First-principles data

Calculations on the Ag(C) defect in β-SiC with G0W0 from r2SCAN + r2SCAN relaxation energies (remark: less sure for a partly filled d or f shell; an unsure finite-size correction; not converged with the cell's size; not checked against measurements) yield a transition level above valence band (+3/+2) of 1.14 eV.
With GGA-PBEsol, we obtain for the band of the N-H stretch of weakly hydrogen-bonded NH bonded to two Si (one mode per cell) at the reacting site before the step N-H* + SiMe2(NMe2)2 → N-SiMe2(NMe2)* + HNMe2 on β-Si3N4(0001) with NH2 and NH coverages of 6.0 and 6.0 nm⁻² (in-plane cell area of 1.5 nm²) (remark: not checked against measurements; rough, from few k-points) an infrared intensity (per cell, summed over both in-plane directions) of 430 km/mol.
Calculations on the gas-phase reaction Si(CH3)3(N(CH3)2) + Si(OOH)(OSiH3)3 → Si(CH3)3(OOSi(OSiH3)3) + HN(CH3)2 (second reactant: a molecular model of a hydroperoxide; surface modeled: silica) with PBE0-D3(BJ)//ωB97X-D3(BJ) (remark: not checked against measurements; part of the path wasn't followed, so the barrier may be higher) yield an activation enthalpy at 298 K (from separated reactants, singlet path) of 0.2 kJ/mol.
With PBEsol + Kubo-Greenwood, we obtain for C atoms dispersed at random in the lattice interstices of Rh in Fm-3m (2.9 defects per 100 lattice sites, static lattice, directionally averaged) (remark: not checked against measurements) a residual resistivity of 5.3 μΩ cm and a residual resistivity per defect concentration of 1.8 μΩ cm per % of sites.
Calculations on the reaction [C6H17N2Si]* + HfCpCl3 → Cl* + [C6H17N2Si]Hf(C5H5)Cl2* (HfCpCl3 = trichloro(cyclopentadienyl)hafnium) at a full inhibitor layer of bis(dimethylamino)dimethylsilane (bound by SiMe2(NMe2)2 → SiC6H17N2* + ½ H2; 1.9 per nm²) on clean Ru(0001) surface (in-plane cell area 1.57 nm², pressure of the gas 10 Pa) with transition-state theory on rev-vdW-DF2//r2SCAN+rVV10 (remark: not checked against measurements; from a constrained structure, not a true saddle; the product can fall back, so it assumes a further step that takes 1 s; with estimated vibrations) yield a log10 of the net rate per site in s⁻¹, ignoring competing reactions (150 °C) of -11.9, a log10 of the net rate per site in s⁻¹, ignoring competing reactions (250 °C) of -12.4 and a log10 of the net rate per site in s⁻¹, ignoring competing reactions (350 °C) of -12.7.
With transition-state theory on r2SCAN+rVV10, we obtain for tricarbonyl(2,3-dimethylbutadiene)ruthenium adsorbed on a full inhibitor layer of acetic acid (bound by AcOH + OH* → C2H3O2* + H2O; 0.7 per nm²) on methylated a-SiO2 slab modeling SiOCH, bearing 2.8 Si-CH3 groups and 1.4 OH groups per nm² (in-plane cell area 1.45 nm², pressure of the gas 10 Pa) (remark: not checked against measurements; one patch of a glass that a learned potential made; the slab may have a lower form; with estimated vibrations) a log10 of the equilibrium fractional coverage by the intact molecule, ignoring reactions (250 °C) of -9.7.
Calculations on the gas-phase dissociative ionization e⁻ + HfCpCl → HfCp + Cl⁺ + 2 e⁻ with PBE0-D3(BJ)//ωB97X-D3(BJ) (remark: not checked against measurements; a ground state's spin is unsure) yield a thermochemical threshold energy at 0 K of 18.44 eV.
Calculations on tetragonal (P42/nmc) ZrO2 with Al on 6.25% of the cation sites and compensating vacancies on 1.56% of the O sites (clamped to the polar phase's (001) plane at -3% biaxial strain, in its own lowest orientation, one quasi-random Zr30Al2O63 cell) with r²SCAN (remark: not checked against measurements) yield a shortest edge of the pseudocubic cell of 4.903 Å, a middle edge of the pseudocubic cell of 5.118 Å and a longest edge of the pseudocubic cell of 5.279 Å.
With r2SCAN with a full core hole, we obtain for an O atom (neighbours Ga at 1.86 Å (which has 4 O), Zn at 1.98 Å (4 O), In at 2.19 Å (6 O), In at 2.21 Å (5 O); 3.99 Å from the defect) at an O vacancy (charge 0; the missing O was bonded to 3 In and 1 Zn; nearest metals In at 1.7 Å, In at 1.9 Å, Zn at 2.2 Å, In at 2.7 Å and In at 3.5 Å) in amorphous phase of In-Ga-Zn-O with 5:1:3 cation stoichiometry (1 eV line broadening, absolute energy scale set by the measured peak of ZnO) (remark: not checked against measurements; a learned potential made the glass) a peak cross-section of the O K-edge absorption (1st of 2 peaks) of 1.10 Mb and a peak cross-section of the O K-edge absorption (2nd of 2 peaks) of 0.51 Mb.
With optB86b-vdW, we obtain for a stack of two identically oriented BN monolayers gliding from the Ab Bc to the Ab Ca arrangement (in-plane lattice strained +1% along both axes, site letters run upward, cations lowercase and anions uppercase) (remark: the same calculation in r2SCAN+rVV10 missed its lab check; sensitive to the choice of valence shells) a width of a shear domain wall (Frenkel-Kontorova model) of 6.64 nm.
With r2SCAN+rVV10, we obtain for Mg-doped polar orthorhombic HfO2 (Pca2₁) with Mg on 3.12% of cation sites and charge-compensating vacancies on 1.56% of O sites ((001) layer under equibiaxial strain of -1%, one Hf31MgO63 special quasi-random cell, domain-wall-free polarization reversal through the tetragonal phase) a volume per cation site (at the transition state) of 32.59 Å³ and a calculated band gap (at the transition state) of 4.76 eV.
With GGA-PBEsol, we obtain for the Mn(i) defect in beta-Ga2O3 in C2/m (in the lowest-energy configuration along its migration path) (remark: a rival form or path lies close; the supercell may bias an open shell's anisotropy; not checked against measurements) a lowest principal value of the elastic dipole (positive if it expands the crystal) (charge +2, Fermi level at the valence band top) of 10.4 eV, a middle principal value of the elastic dipole (positive if it expands the crystal) (charge +2, Fermi level at the valence band top) of 17.9 eV and a highest principal value of the elastic dipole (positive if it expands the crystal) (charge +2, Fermi level at the valence band top) of 24.4 eV.